Computed values

We ran WC on HgRbCsGeSe4 (I222) and found that its hole mass (harmonic mean over directions) is 0.576 m_e and its energy of mixing from Rb2HgGeSe4 and Cs2HgGeSe4 in the I-42m structure is 2.241 meV/atom.
We ran HSE12s on GeSiC (P3m1) (at 9 GPa) and found that its theoretical band gap is 0.00 eV.
We ran GGA-PBEsol on CsRbSb2STe3 (P1) and found that its mean electronic relative permittivity is 7.992 and its long-wavelength refractive index (mean over directions) is 2.827.
When In3Ir2Sc3 (P-62m) (with the lattice vectors of Ti3Ir2In3) is calculated with HISS, the density of states within about 0.2 eV of the Fermi level is 0.528 states/eV per atom.
When CuAgBa2Te2F2 (P-4m2) is calculated with GGA-PBEsol, the mean electron effective mass is 0.33 m_e.
We ran r2SCAN+D3(BJ)-ATM on Sc3YO8 (Cm) (+0.8% (010) biaxial strain) and found that its mean electronic relative permittivity is 4.330 and its long-wavelength refractive index (mean over directions) is 2.081.
When InGa3P3Sb (P3m1) (+1.6% biaxial strain in the (11-20) plane, other dimensions held) is calculated with r2SCAN+D3(BJ)-ATM+SOC, the energy relative to the unstrained cell is 6.384 meV/atom and the mean in-plane stress, positive in tension is 2.632 GPa.
When manganese aluminum (MnAl) (Pm-3m) (+2% (111) biaxial strain) is calculated with SevenNet-l3i5 (machine-learned potential), the volume is 13.2 Å³/atom.
When PtSrSb (P63/mmc) is calculated with r2SCAN+rVV10, the formation energy is -1.06 eV/atom.
When Mn4Fe (I4/m) (with the lattice vectors of FeNi4) is calculated with GGA-PBEsol, the density of states within about 0.2 eV of the Fermi level is 1.570 states/eV per atom, the spin polarisation near the Fermi level is 0.03 % and the largest spin moment on one atom is 0.565 μB.
When CaH2CdO2Cl2 (P3m1) is calculated with r2SCAN+D4, the lowest optical phonon at the zone centre (negative if imaginary) is 53.89 cm⁻¹, the mean electronic relative permittivity is 3.090, the long-wavelength refractive index (mean over directions) is 1.758 and the birefringence (extraordinary less ordinary index) is -0.041.
When SnSrLi2Te2Se2 (Fmm2) is calculated with GGA-PBEsol (remark: doubtful), the mean electronic relative permittivity is 7.697 and the long-wavelength refractive index (mean over directions) is 2.774.
When Au3Mn2Mg (P4/mmm) is calculated with HSE (remark: not the ground state; without LO-TO splitting), the highest zone-center phonon frequency is 241 cm-1.
When TiY2LaO (P4/mmm) is calculated with LDA, the volume is 21.3 Å³/atom.
When PtTe2 (P-3m1) (-0.8% biaxial strain in the (0001) plane) is calculated with HSE, the lowest optical phonon at the zone centre (negative if imaginary) is 120.3 cm⁻¹.
When NbOClBr2 (C2) (-1.6% [100] uniaxial strain) is calculated with rVV10, the theoretical band gap is 1.86 eV.
When ordered Hf0.5Zr0.5Si (Amm2) is calculated with PET-OMAD-S (machine-learned potential), the volume is 17.0 Å³/atom.
When LaBaS2F (P4/nmm) (under biaxial strain of +1% in the (100) plane, other dimensions fixed) is calculated with r²SCAN, the theoretical smallest direct gap is 0.897 eV.
When Co2LuY (Pm) is calculated with HSE, the theoretical band gap is 0.00 eV.
When molybdenum diphosphide (MoP2) (Fd-3m) is calculated with HSE, the volume is 45.7 Å³/atom.
We ran GGA-PBEsol on NiIrBa2O6 (Fm-3m) and found that its spin polarisation near the Fermi level is 54.45 %, its shear modulus (Hill average) is 70.10 GPa, its Young's modulus (Hill average) is 181.9 GPa, its Poisson's ratio (Hill average) is 0.297, its longitudinal speed of sound in a polycrystal is 5.450 km/s and its transverse speed of sound in a polycrystal is 2.927 km/s.
When BiAlCd2O6 (R3) is calculated with MACE-MPA-0 (machine-learned potential), the volume is 12.9 Å³/atom.
We ran GGA-PBEsol on ScNaSe2 (P-3m1) and found that its formation energy is -1.57 eV/atom.
We ran PET-OMat-S (machine-learned potential) on CrFeIr2 (I-4m2) and found that its volume is 12.8 Å³/atom.